DFT results

With r2SCAN+rVV10 shifted to the HSE06 gap, we obtain for Cl1 O4 Rb4 [No. 10] a refractive index at 589 nm (along b) of 1.50, a refractive index at 589 nm (at 6° from c) of 1.55 and a refractive index at 589 nm (nearly perpendicular to the bc plane) of 1.63.
Calculations on Mn1 S3 Zr1 [No. 11] with r2SCAN shifted to the HSE06 gap yield a refractive index at 589 nm (at 35° from a) of 3.53, a refractive index at 589 nm (at 29° from c) of 3.69 and a refractive index at 589 nm (along b) of 3.71.
With r2SCAN+rVV10 shifted to the HSE06 gap, we obtain for C8H6N2 [P212121] a refractive index at 589 nm (along a) of 1.68, a refractive index at 589 nm (along b) of 2.12 and a refractive index at 589 nm (along c) of 2.09.
Calculations on Ba2 O6 Sr1 U1 [No. 148] with r2SCAN shifted to the HSE06 gap + SOC yield a refractive index at 589 nm (across c) of 1.97 and a refractive index at 589 nm (along c) of 1.94.
With r2SCAN shifted to the HSE06 gap, we obtain for Ag3Hf2F14 [P-1] a refractive index at 589 nm (at 32° from c) of 1.58, a refractive index at 589 nm (at 53° from a) of 1.81 and a refractive index at 589 nm (at 44° from b) of 2.18.
Calculations on Na₅CmO₄ [No. 71] with r2SCAN shifted to the HSE06 gap yield a refractive index at 589 nm (along a) of 1.86, a refractive index at 589 nm (along b) of 1.79 and a refractive index at 589 nm (along c) of 1.88.
With r2SCAN+rVV10 shifted to the HSE06 gap, we obtain for C12H17NS [P21] a refractive index at 589 nm (at 23° from c) of 1.64, a refractive index at 589 nm (along b) of 1.85 and a refractive index at 589 nm (at 36° from a) of 1.88.
Calculations on LaBiO2S [P3m1] with r2SCAN shifted to the HSE06 gap + SOC yield a refractive index at 589 nm (across c) of 2.76 and a refractive index at 589 nm (along c) of 2.81.
With r2SCAN+rVV10 shifted to the HSE06 gap, we obtain for Ca1 La2 Te4 [No. 122] a refractive index at 589 nm (across c) of 3.73 and a refractive index at 589 nm (along c) of 3.77.
With r2SCAN+rVV10 shifted to the HSE06 gap, we obtain for C11H10BrNO2 [P21] a refractive index at 589 nm (at 43° from a) of 1.62, a refractive index at 589 nm (along b) of 1.92 and a refractive index at 589 nm (at 43° from c) of 1.98.
With r2SCAN shifted to the HSE06 gap, we obtain for AuNb(PO4)2 [C2/m] a refractive index at 589 nm (along b) of 1.88, a refractive index at 589 nm (at 10° from a) of 1.90 and a refractive index at 589 nm (at 24° from c) of 1.93.
Calculations on CaPb2SnCl8 [P2/m] with r2SCAN+rVV10 shifted to the HSE06 gap yield a refractive index at 589 nm (at 24° from c) of 2.03, a refractive index at 589 nm (at 24° from a) of 2.05 and a refractive index at 589 nm (along b) of 2.07.